Calculated properties

[DFT-r2SCAN] MgLiRbO2 (space group C2/m, no. 12): formation energy = -2.10 eV/atom
[DFT-r2SCAN] Hf2Zr3N4 (space group C2/m), (301) surface: surface energy γ = 1.68 J m⁻²
[r2SCAN+rVV10] ZnCaTeS (space group R3m, no. 160): formation energy = -1.30 eV/atom
[DFT-r2SCAN] GaNi3Mn (space group Cmmm, no. 65): atomic volume = 11.6 Å³/atom
[DFT-r2SCAN] Ni7Mn3 (space group C2/m, no. 12) (remark: the magnetic order is undecided): max. atomic moment = 3.58 μ_B, saturation magnetic polarisation J_s = 1.59 T, absolute value of the spin polarization at E_F = 30 %, E(lowest non-FM order) − E(FM) = 3 meV per magnetic atom
[DFT-r2SCAN] Co2Ca2Cl (space group P63/mmc, no. 194) (remark: the magnetic order is undecided): max. atomic moment = 1.58 μ_B, saturation magnetic polarisation J_s = 0.00 T, absolute value of the spin polarization at E_F = 0.00 %, E(lowest non-FM order) − E(FM) = 0.0 meV per magnetic atom
[r2SCAN+rVV10] RbSnTe3 (space group P-1): incompressibility = 15 GPa
[r2SCAN+rVV10] KTaCl6 (space group R-3): modulus of rigidity (G) = 8 GPa, Young's modulus E = 21 GPa